free-standing Hf0.5Zr0.5O2 slab (parent phase: polar orthorhombic Pca21, orientation: (101), cation layers: 8), polarization along c, alternating Hf and Zr planes, 3 O per 37 Å² cell on each surface replaced by 2 F each
functional: r2SCAN+rVV10
remark: not checked against measurements; includes the effect of the field from its faces' net charge; it may have no barrier to the lower form; only metastable
excess normal force per unit width per face along the 5.04 Å cell edge (positive in tension): 0.64 N/m
surface excess stress per side of the slab, at right angles to the 5.04 Å cell axis (negative if compressive): 0.12 N/m
magnitude of the excess shear stress per face along the 5.04 Å cell edge: 1.58 N/m